Simulation summary

HCOO adsorbed on the Ir(211) surface
functional: rev-vdW-DF2
net charge of the adsorbed species by Bader analysis: -0.50 e
work-function difference between the surface with and without the adsorbate, one adsorbate per 1.09 nm²: -0.41 eV
harmonic ν_max of the adsorbate: 2990 cm^-1